Computed values

Within MACE-MPA-0 (machine-learned potential), EuPbS2 [R-3m] is found to have a formation energy of -1.33 eV atom⁻¹.
The (0001) surface of β-Sn3N4 [P63/m] (8.6 Å film) was studied in DFT (PBEsol), where its γ_surf equals 1.71 J m⁻².
Within DFT-LDA, ordered HgS0.5Se0.5(10-10) surface [P6_3mc, #186] (d_slab = 7.5 Å) is found to have an EA of 5.21 eV.
Within r2SCAN meta-GGA, ordered Sn0.5Ge0.5Te0.75Se0.25 [Cm, #8] (remark: doubtful) is found to have an electron band mass of 0.24 mₑ.
The (001) surface of Cs2O [Pnnm] (10.5 Å film) was studied in PBEsol+D3, where its ionization potential (IP) equals 1.03 eV.
A (010) thin film of FeB (~7 Å thick, outermost Fe replaced by Co) was studied in DFT (PBE), where its D(E) averaged from about 0.2 eV below to about 0.2 eV above EF equals 0.812 states/eV per atom, its spin polarization ratio near the Fermi energy equals -61.20 % and its max. atomic spin moment ms equals 1.305 μB.
Within DFT (PBEsol), a neutral Ni vacancy in RuNi [R-3m] (32-atom cell, Ni-rich) is found to have a defect formation energy of 2.04 eV.
ordered Mg0.5Zn0.5SnO2 [P4/mmm, #123] was studied in DFT (PBEsol), where its D(E) averaged from about 0.4 eV below to about 0.4 eV above EF equals 0.173 states/eV per atom.